Computed values

compound, symmetry, case, theory, remark, result
diamond cubic Si, -, "B–C complex (B_Si–C_i), 0 charge state, C_2v configuration", r²SCAN, -, "bond length r(B–C) at the defect centre (64-site cell, one-point Brillouin-zone sampling) 1.473 Å; net integrated spin magnetization 1 μ_B"
amorphous InGaZnO4, -, "Zn atom (bonded to 5 O; 3.89 Å from the defect) at an O vacancy holding one H (charge +1; as H on metal; the missing O was bonded to 1 In, 1 Ga and 2 Zn; nearest metals Zn at 2.1 Å, Ga at 2.1 Å, In at 2.1 Å, Zn at 2.3 Å and Zn at 3.3 Å)", r²SCAN, "not checked against measurements; a learned potential made the glass; without the cell's charged background, about 0.2 eV higher per unit of positive charge; with the core hole its sign may differ", "initial-state contribution to the Zn 1s binding energy shift from the average over Zn atoms in the defect-free film -0.42 eV; ΔEB(Zn 1s, initial state) with respect to the same site in the defect-free cell 0.05 eV"
single Na atom adsorbed on a suspended 2H-WS2 monolayer, -, -, HSE06, "such sites, shapes and spins missed their lab check", "net spin magnetic moment (q = +1) 0.0 μ_B; shortest Na–S bond length, charge state +1 2.84 Å; z(Na) − z(outer atomic plane), charge state q = +1 2.17 Å; Bader partial charge on the Na atom, cell charge +1 0.92 e"
alpha-quartz SiO2, P3221, "As on O's site, charge -1, atom: O with 2 Si at 1.59 to 1.64 Å, 3.0 Å from the defect", HSE06 ΔSCF on r2SCAN geometries, such values missed their lab check, O 1s XPS chemical shift relative to the defect-free host -1.48 eV
HfV2H4, #88, r²SCAN geometry, r2SCAN+SOC + Boltzmann transport with a constant mean free path, not checked against measurements, "[ρ(B) − ρ(0)]/ρ(0) (orbital, B ⊥ J, mean of three axes, Bλ = 100 T nm) 1.2 %; [ρ(B) − ρ(0)]/ρ(0) (orbital, B ⊥ J, mean of three axes, Bλ = 1000 T nm) 40 %; orbital Δρ∥/ρ0 averaged over three axes at Bℓ = 100 T·nm 0.67 %; orbital Δρ∥/ρ0 averaged over three axes at Bℓ = 1000 T·nm 15 %"
free pair of neutral sodium and zinc atoms, -, lowest-lying electronic state obtained, scalar-relativistic r2SCAN, -, highest occupied molecular orbital energy at a separation of 0.15 Å -2.45 eV; highest occupied molecular orbital energy at a separation of 0.2 Å -2.79 eV; highest occupied molecular orbital energy at a separation of 0.25 Å -3.34 eV; highest occupied molecular orbital energy at a separation of 0.3 Å -2.12 eV; highest occupied molecular orbital energy at a separation of 0.35 Å -2.22 eV; highest occupied molecular orbital energy at a separation of 0.4 Å -2.62 eV
SiO2 on Si(001) (model 2), -, "interstitial H (charge 0; spin moment 1 μB; 1.9 Å into the Si from the interface; nearest its centre are H at 0.0 Å, Si at 1.5 Å and Si at 2.3 Å) in a stack", PBEsol on HSE06 geometries, atoms' shifts narrowly missed their lab check; one small model of the interface, "defect-induced Si 2p core-level binding energy shift (initial-state approximation, single atom at 3.3 Å from the defect centre, lower-valued of 2 groups there) -0.16 eV; change in Si 2p binding energy on introducing the defect (initial-state model, single atom, higher in value of 2 kinds of site 3.3 Å from the defect centre) 0.19 eV; initial-state shift in the 1s binding energy of one oxygen atom caused by the defect centered 3.5 Å away 0.00 eV; initial-state shift in the 2p binding energy of one silicon atom caused by the defect centered 3.6 Å away -0.05 eV; initial-state shift in the 1s binding energy of one oxygen atom caused by the defect centered 3.7 Å away 0.05 eV; initial-state shift in the 2p binding energy of one silicon atom caused by the defect centered 3.7 Å away 0.01 eV"
gas-phase DEA reaction PtOBr2 + e⁻ → PtBr2⁻ + O, -, -, ωB97M-V//ωB97X-D3(BJ), not checked against measurements; a ground state's spin is unsure, thermochemical threshold at 0 K -1.29 eV